Calculated properties

Calculations on an isolated neutral H–Pt atom pair (lowest potential curve found, separated-atom asymptote set to zero) with scalar-relativistic PBE0 (remark: not checked against measurements) yield an interaction potential at an internuclear distance of 0.3 Å of 518.0 eV, an interaction potential at an internuclear distance of 0.35 Å of 356.4 eV and an interaction potential at an internuclear distance of 0.4 Å of 251.8 eV.
Calculations on an isolated neutral Ti–Br atom pair (lowest potential curve found, separated-atom asymptote set to zero) with scalar-relativistic PBE0 (remark: not checked against measurements) yield an interaction potential at an internuclear distance of 0.25 Å of 8266.5 eV, an interaction potential at an internuclear distance of 0.3 Å of 5396.8 eV, an interaction potential at an internuclear distance of 0.35 Å of 3738.0 eV, an interaction potential at an internuclear distance of 0.4 Å of 2611.3 eV, an interaction potential at an internuclear distance of 0.45 Å of 1826.0 eV and an interaction potential at an internuclear distance of 0.5 Å of 1315.5 eV.
With scalar-relativistic PBE0, we obtain for an isolated neutral N–Tl atom pair (lowest potential curve found, separated-atom asymptote set to zero) (remark: not checked against measurements) an interaction potential at an internuclear distance of 0.5 Å of 901.6 eV, an interaction potential at an internuclear distance of 0.6 Å of 501.4 eV and an interaction potential at an internuclear distance of 0.7 Å of 288.3 eV.
With scalar-relativistic Hartree-Fock, we obtain for an isolated neutral Ca–Hf atom pair (lowest potential curve found, separated-atom asymptote set to zero) (remark: not checked against measurements) an interaction potential at an internuclear distance of 0.7 Å of 607.4 eV, an interaction potential at an internuclear distance of 0.8 Å of 368.6 eV and an interaction potential at an internuclear distance of 0.9 Å of 230.8 eV.
With scalar-relativistic r²SCAN, we obtain for an isolated neutral Ca–Zr atom pair (lowest potential curve found, separated-atom asymptote set to zero) (remark: not checked against measurements; r2SCAN's free Zr atom has a configuration that isn't the lowest in CCSD(T)) an interaction potential at an internuclear distance of 1.6 Å of 10.96 eV, an interaction potential at an internuclear distance of 1.8 Å of 4.572 eV, an interaction potential at an internuclear distance of 2 Å of 1.692 eV, an interaction potential at an internuclear distance of 2.2 Å of 0.280 eV, an interaction potential at an internuclear distance of 2.4 Å of -0.447 eV and an interaction potential at an internuclear distance of 2.6 Å of -0.794 eV.
Calculations on an isolated Ag⁰–Ag⁰ atom pair (lowest potential curve found, separated-atom asymptote set to zero) with scalar-relativistic r²SCAN (remark: not checked against measurements) yield an interaction potential at an internuclear distance of 0.8 Å of 602.2 eV, an interaction potential at an internuclear distance of 0.9 Å of 373.8 eV, an interaction potential at an internuclear distance of 1 Å of 240.9 eV, an interaction potential at an internuclear distance of 1.1 Å of 157.1 eV, an interaction potential at an internuclear distance of 1.2 Å of 102.9 eV and an interaction potential at an internuclear distance of 1.3 Å of 67.20 eV.
With scalar-relativistic CCSD(T), we obtain for an isolated neutral P–Y atom pair (lowest potential curve found, separated-atom asymptote set to zero) (remark: not checked against measurements) an interaction potential at an internuclear distance of 0.25 Å of 6623.3 eV, an interaction potential at an internuclear distance of 0.3 Å of 4317.0 eV, an interaction potential at an internuclear distance of 0.35 Å of 2976.9 eV, an interaction potential at an internuclear distance of 0.4 Å of 2149.5 eV, an interaction potential at an internuclear distance of 0.45 Å of 1580.9 eV and an interaction potential at an internuclear distance of 0.5 Å of 1156.6 eV.
Calculations on an isolated neutral Mo–Tl atom pair (lowest potential curve found, separated-atom asymptote set to zero) with scalar-relativistic r²SCAN (remark: not checked against measurements; lacks spin-orbit coupling, which matters here) yield an interaction potential at an internuclear distance of 1.8 Å of 11.04 eV, an interaction potential at an internuclear distance of 2 Å of 4.447 eV, an interaction potential at an internuclear distance of 2.2 Å of 1.272 eV, an interaction potential at an internuclear distance of 2.4 Å of -0.069 eV and an interaction potential at an internuclear distance of 2.6 Å of -0.610 eV.
Calculations on an isolated W⁰–W⁰ atom pair (lowest potential curve found, separated-atom asymptote set to zero) with scalar-relativistic LDA (remark: not checked against measurements; lacks spin-orbit coupling, which matters here) yield an interaction potential at an internuclear distance of 1.1 Å of 151.4 eV, an interaction potential at an internuclear distance of 1.2 Å of 87.59 eV, an interaction potential at an internuclear distance of 1.3 Å of 48.73 eV, an interaction potential at an internuclear distance of 1.4 Å of 24.93 eV, an interaction potential at an internuclear distance of 1.5 Å of 10.49 eV and an interaction potential at an internuclear distance of 1.6 Å of 1.933 eV.
Calculations on an isolated neutral S–Ni atom pair (lowest potential curve found, separated-atom asymptote set to zero) with scalar-relativistic ωB97M-V (remark: not checked against measurements) yield an interaction potential at an internuclear distance of 0.5 Å of 857.6 eV, an interaction potential at an internuclear distance of 0.6 Å of 492.6 eV, an interaction potential at an internuclear distance of 0.7 Å of 273.5 eV, an interaction potential at an internuclear distance of 0.8 Å of 152.9 eV, an interaction potential at an internuclear distance of 0.9 Å of 88.85 eV and an interaction potential at an internuclear distance of 1 Å of 53.80 eV.
With scalar-relativistic ωB97M-V, we obtain for an isolated neutral Be–Ba atom pair (lowest potential curve found, separated-atom asymptote set to zero) (remark: not checked against measurements) an interaction potential at an internuclear distance of 1.5 Å of 10.35 eV, an interaction potential at an internuclear distance of 1.6 Å of 7.686 eV, an interaction potential at an internuclear distance of 1.8 Å of 4.543 eV, an interaction potential at an internuclear distance of 2 Å of 2.757 eV, an interaction potential at an internuclear distance of 2.2 Å of 1.698 eV and an interaction potential at an internuclear distance of 2.4 Å of 1.144 eV.
With scalar-relativistic LDA, we obtain for an isolated neutral Cu–Re atom pair (lowest potential curve found, separated-atom asymptote set to zero) (remark: not checked against measurements) an interaction potential at an internuclear distance of 0.35 Å of 7655.7 eV, an interaction potential at an internuclear distance of 0.4 Å of 5159.9 eV, an interaction potential at an internuclear distance of 0.45 Å of 3604.8 eV, an interaction potential at an internuclear distance of 0.5 Å of 2586.0 eV, an interaction potential at an internuclear distance of 0.6 Å of 1374.5 eV and an interaction potential at an internuclear distance of 0.7 Å of 741.3 eV.